Simulation summary

## ordered PtSi0.5Ge0.5 (space group Pmc2_1)
PBEsol results
volume: 15.6 Å³ per atom